Calculated properties

Formula; Space group; Case; Functional; Result; experiment
Al₄Cu₇Ga; P-1, triclinic; -; r²SCAN; "mass per unit volume 6.78 g/cm^3; E_hull (compound itself excluded from the hull) 38 meV/atom; cohesive energy 3.88 eV per atom; DOS at E_F 0.19 per eV per atom"; -
Sc4SiN3; P63/mmc; -; r²SCAN; "mass per unit volume 3.93 g/cm^3; E_hull (compound itself excluded from the hull) 70 meV/atom; cohesive energy 6.18 eV per atom; DOS at E_F 0.14 per eV per atom"; -
CdCs₃Te₃; P-1, triclinic; -; r²SCAN+rVV10; "mass per unit volume 4.89 g/cm^3; E_hull (compound itself excluded from the hull) 45 meV/atom; cohesive energy 2.65 eV per atom"; -
Rh2Al5; P63/mmc; -; r²SCAN; "mass per unit volume 5.35 g/cm^3; E_hull (compound itself excluded from the hull) -35 meV/atom; cohesive energy 4.92 eV per atom; DOS at E_F 0.08 per eV per atom"; -
CN₂Ti₈; C2/m, monoclinic; -; r²SCAN; "mass per unit volume 4.68 g/cm^3; E_hull (compound itself excluded from the hull) 86 meV/atom; cohesive energy 5.89 eV per atom; DOS at E_F 0.40 per eV per atom"; -
Zr12Al12C4S; R3m; no spin; r²SCAN; "mass per unit volume 5.07 g/cm^3; cohesive energy 5.69 eV per atom; DOS at E_F 0.467 per eV per atom"; -
BrErSe; Pmmn, orthorhombic; -; optB86b-vdW; "mass per unit volume 6.06 g/cm^3; E_hull (compound itself excluded from the hull) -3 meV/atom"; -
Hf5Si4C; P41212; no spin; r²SCAN; "mass per unit volume 9.88 g/cm^3; cohesive energy 6.41 eV per atom; DOS at E_F 0.258 per eV per atom"; -
Co₃Zr₇; P6₃mc, hexagonal; -; BEEF-vdW; "mass per unit volume 6.96 g/cm^3; E_hull (compound itself excluded from the hull) -4 meV/atom; DOS at E_F 1.02 per eV per atom"; -
BeCo₅Fe₂; Pbam, orthorhombic; -; r²SCAN; "mass per unit volume 8.03 g/cm^3; E_hull (compound itself excluded from the hull) 107 meV/atom; cohesive energy 4.64 eV per atom; DOS at E_F 0.66 per eV per atom"; -
orthorhombic bismuth metasilicate; Cmc2₁, orthorhombic; -; r²SCAN; "mass per unit volume 7.82 g/cm^3; E_hull (compound itself excluded from the hull) 11 meV/atom; cohesive energy 4.91 eV per atom"; -
Ba₇Cu₂₄O₃₂Pb; Fmmm, orthorhombic; -; r²SCAN+U; "mass per unit volume 5.62 g/cm^3; E_hull (compound itself excluded from the hull) 22 meV/atom"; -
YPdPb; P-62m; -; r²SCAN; "mass per unit volume 9.84 g/cm^3; E_hull (compound itself excluded from the hull) -65 meV/atom; cohesive energy 4.49 eV per atom; DOS at E_F 0.31 per eV per atom"; -
C₂₇PdSi₂₆; F-43m, cubic; -; r²SCAN; "mass per unit volume 3.42 g/cm^3; E_hull (compound itself excluded from the hull) 100 meV/atom; cohesive energy 6.33 eV per atom; DOS at E_F 0.07 per eV per atom"; -
calcium monoaluminate; P2₁/m, monoclinic; -; r²SCAN+rVV10; "mass per unit volume 3.66 g/cm^3; E_hull (compound itself excluded from the hull) -17 meV/atom; cohesive energy 6.40 eV per atom"; CaAl2O4 (monoclinic, P21/c): density = 2.98 g/cm³ (298 K)
Zr2CSe MAX phase; P63/mmc; -; r²SCAN; "mass per unit volume 6.88 g/cm^3; E_hull (compound itself excluded from the hull) -112 meV/atom; cohesive energy 6.77 eV per atom; DOS at E_F 0.17 per eV per atom"; -
SbSe₃Y; R3m, rhombohedral; -; rev-vdW-DF2; "mass per unit volume 5.40 g/cm^3; E_hull (compound itself excluded from the hull) 42 meV/atom"; -
PdCu2; P-3m1; -; r²SCAN; "mass per unit volume 10.11 g/cm^3; E_hull (compound itself excluded from the hull) 64 meV/atom; cohesive energy 4.01 eV per atom; DOS at E_F 0.40 per eV per atom"; -
In₂Ti₅; C2/m, monoclinic; -; r²SCAN; "mass per unit volume 6.03 g/cm^3; E_hull (compound itself excluded from the hull) 15 meV/atom; cohesive energy 4.23 eV per atom; DOS at E_F 0.62 per eV per atom"; -
Mg15TiSi8O32; R-3m; -; r²SCAN0; "mass per unit volume 3.68 g/cm^3; E_hull (compound itself excluded from the hull) 63 meV/atom"; -
Cu₇Ni₃; R-3m, rhombohedral; -; r²SCAN+rVV10; "mass per unit volume 9.37 g/cm^3; E_hull (compound itself excluded from the hull) 12 meV/atom; cohesive energy 4.35 eV per atom; DOS at E_F 0.48 per eV per atom"; -
L12 Rh₃Sc; -; -; r²SCAN+rVV10; "mass per unit volume 10.04 g/cm^3; E_hull (compound itself excluded from the hull) -43 meV/atom; cohesive energy 6.06 eV per atom; DOS at E_F 0.86 per eV per atom"; -
N₁₆Pa₁₅Pr; Im-3m, cubic; -; PBEsol; "mass per unit volume 13.39 g/cm^3; E_hull (compound itself excluded from the hull) 13 meV/atom; DOS at E_F 0.61 per eV per atom"; -
YZr4N; C2/c; -; r²SCAN; "mass per unit volume 6.06 g/cm^3; E_hull (compound itself excluded from the hull) 72 meV/atom; cohesive energy 5.89 eV per atom; DOS at E_F 0.92 per eV per atom"; -